As1 Br1 F6 S2 (P1, no. 1) was studied in r2SCAN+D4, where its density equals 3.26 g/cm³ and its energy above competing phases equals 38 meV/atom.

zircon-type europium arsenate was studied in HSE06+D3, where its density equals 5.99 g/cm³.

Within r2SCAN+rVV10, Cu1 La2 S5 Sb1 (Ima2, no. 46) is found to have a density of 5.40 g/cm³ and a cohesive energy of 4.99 eV/atom.

Within r2SCAN+rVV10, beryllium metaphosphate (BeP2O6) (C2/m, no. 12) is found to have a density of 2.01 g/cm³, an energy above competing phases of 39 meV/atom and a cohesive energy of 5.62 eV/atom.

Within r2SCAN, Al1 C1 Mg2 Sb1 (P4/mmm, no. 123) is found to have a density of 4.22 g/cm³, an energy above competing phases of 238 meV/atom, a cohesive energy of 3.55 eV/atom and a states at Fermi level of 0.03 per eV per atom.

Within r2SCAN+U, Cr1 Li2 Mn1 O4 (P-1, no. 2) is found to have a density of 4.29 g/cm³ and an energy above competing phases of 18 meV/atom.

C1 Mn2 O6 Se1 (P2_1/m, no. 11) was studied in r2SCAN+U, where its density equals 4.26 g/cm³ and its energy above competing phases equals 49 meV/atom.

Gd2 I2 P1 (P-3m1, no. 164) was studied in r2SCAN+rVV10, where its density equals 6.37 g/cm³, its energy above competing phases equals -90 meV/atom, its cohesive energy equals 4.74 eV/atom and its states at Fermi level equals 0.34 per eV per atom.

Within r2SCAN+rVV10, Al1 Cu1 O4 Sr2 (Fmm2, no. 42) is found to have a density of 4.61 g/cm³, an energy above competing phases of 193 meV/atom and a cohesive energy of 5.45 eV/atom.

Within r2SCAN, KLaBiScO6 (F-43m) is found to have a density of 6.31 g/cm³, an energy above competing phases of 99 meV/atom and a cohesive energy of 5.28 eV/atom.

YbMnSi (Pnma) was studied in r2SCAN, where its density equals 7.41 g/cm³, its energy above competing phases equals -40 meV/atom, its cohesive energy equals 3.87 eV/atom and its states at Fermi level equals 0.71 per eV per atom.

CsAuS (Cmcm) was studied in r2SCAN, where its density equals 5.90 g/cm³, its energy above competing phases equals -30 meV/atom and its cohesive energy equals 3.27 eV/atom.

LaCuO3 (R-3c) was studied in r2SCAN, where its density equals 7.24 g/cm³ and its cohesive energy equals 5.54 eV/atom.

Nd1 Pt1 Sn1 (Pnma, no. 62) was studied in PBE, where its density equals 10.77 g/cm³ and its states at Fermi level equals 0.57 per eV per atom.

Br6 Zn1 (I4_1/a, no. 88) was studied in PBE, where its density equals 1.42 g/cm³, its energy above competing phases equals -6 meV/atom and its cohesive energy equals 1.74 eV/atom.

Ga1 O12 Te3 Tl2 (R-3m, no. 166) was studied in r2SCAN, where its density equals 6.80 g/cm³, its cohesive energy equals 3.75 eV/atom and its states at Fermi level equals 0.396 per eV per atom.